{"compound": "Mg2Zr5Pt", "space_group": "I4/mcm", "method": "r2SCAN", "remark": "the magnetic order is undecided", "largest site-resolved magnetic moment [μB]": 0.46, "μ0M [T]": 0.00, "magnitude of the spin polarization at the Fermi level [%]": 0.0, "energy of the lowest non-ferromagnetic order relative to the ferromagnetic state [meV per magnetic atom]": -1}
{"compound": "KCrIr3P4", "space_group": "P2", "method": "r2SCAN", "largest site-resolved magnetic moment [μB]": 2.32, "μ0M [T]": 0.00, "energy of the lowest non-ferromagnetic order relative to the ferromagnetic state [meV per magnetic atom]": -74}
{"compound": "MgMnFeCl6", "space_group": "Pnn2", "method": "r²SCAN+U", "remark": "the magnetic order is undecided", "largest site-resolved magnetic moment [μB]": 4.49, "μ0M [T]": 0.00, "energy of the lowest non-ferromagnetic order relative to the ferromagnetic state [meV per magnetic atom]": -16}
{"compound": "Cd2UF7", "space_group": "I4/mmm", "method": "r2SCAN", "largest site-resolved magnetic moment [μB]": 2.56, "μ0M [T]": 0.00, "magnitude of the spin polarization at the Fermi level [%]": 0.0, "energy of the lowest non-ferromagnetic order relative to the ferromagnetic state [meV per magnetic atom]": -7}
{"compound": "manganese(II) iodide (MnI2)", "space_group": "Pna2_1", "measured": "MnI2 (trigonal, P-3m1): ordered moment 4.6 μB (for Mn, 1.3 K)", "method": "r²SCAN+U+rVV10", "largest site-resolved magnetic moment [μB]": 4.50, "μ0M [T]": 0.00, "energy of the lowest non-ferromagnetic order relative to the ferromagnetic state [meV per magnetic atom]": -30.7}
{"compound": "NpNiSi", "space_group": "Pnma", "method": "r2SCAN", "largest site-resolved magnetic moment [μB]": 3.44, "μ0M [T]": 0.00, "magnitude of the spin polarization at the Fermi level [%]": 0.0, "energy of the lowest non-ferromagnetic order relative to the ferromagnetic state [meV per magnetic atom]": -19}
{"compound": "GdBi2O4Br", "space_group": "P4/mmm", "method": "r²SCAN+rVV10", "largest site-resolved magnetic moment [μB]": 6.89, "μ0M [T]": 0.00, "energy of the lowest non-ferromagnetic order relative to the ferromagnetic state [meV per magnetic atom]": -1}
{"compound": "LiMn3O2(BO3)", "space_group": "Pm", "method": "r²SCAN+U", "largest site-resolved magnetic moment [μB]": 3.96, "μ0M [T]": 0.00, "energy of the lowest non-ferromagnetic order relative to the ferromagnetic state [meV per magnetic atom]": -116}
{"compound": "Ba2CrO3", "space_group": "Immm", "method": "r²SCAN+U", "largest site-resolved magnetic moment [μB]": 2.87, "μ0M [T]": 0.00, "energy of the lowest non-ferromagnetic order relative to the ferromagnetic state [meV per magnetic atom]": -129}
{"compound": "Ti3AlO", "space_group": "Pm-3m", "method": "r2SCAN", "largest site-resolved magnetic moment [μB]": 0.28, "μ0M [T]": 0.24, "magnitude of the spin polarization at the Fermi level [%]": 31, "energy of the lowest non-ferromagnetic order relative to the ferromagnetic state [meV per magnetic atom]": 2.3}
{"compound": "TaNiIr2", "space_group": "Cmcm", "method": "r2SCAN", "largest site-resolved magnetic moment [μB]": 0.39, "μ0M [T]": 0.13, "magnitude of the spin polarization at the Fermi level [%]": 0.0, "energy of the lowest non-ferromagnetic order relative to the ferromagnetic state [meV per magnetic atom]": 5}
{"compound": "lithium cobalt arsenate (LiCoAsO4)", "space_group": "Cmcm", "method": "r²SCAN+U", "largest site-resolved magnetic moment [μB]": 2.61, "μ0M [T]": 0.00, "energy of the lowest non-ferromagnetic order relative to the ferromagnetic state [meV per magnetic atom]": -6}
{"compound": "Lu5Cr3O12", "space_group": "P2_1/c", "method": "r²SCAN+U", "largest site-resolved magnetic moment [μB]": 2.39, "μ0M [T]": 0.00, "energy of the lowest non-ferromagnetic order relative to the ferromagnetic state [meV per magnetic atom]": -15}
{"compound": "Ba4Co2Fe2O11", "space_group": "R-3m", "method": "r2SCAN", "largest site-resolved magnetic moment [μB]": 3.67, "μ0M [T]": 0.00, "energy of the lowest non-ferromagnetic order relative to the ferromagnetic state [meV per magnetic atom]": -349}
{"compound": "Mn2RhGa", "space_group": "Pmmn", "method": "r2SCAN", "largest site-resolved magnetic moment [μB]": 3.77, "μ0M [T]": 0.00, "magnitude of the spin polarization at the Fermi level [%]": 0.0, "energy of the lowest non-ferromagnetic order relative to the ferromagnetic state [meV per magnetic atom]": -33}
{"compound": "Li2CrO3", "space_group": "C2/m", "method": "r²SCAN+U", "largest site-resolved magnetic moment [μB]": 1.67, "μ0M [T]": 0.00, "energy of the lowest non-ferromagnetic order relative to the ferromagnetic state [meV per magnetic atom]": -5}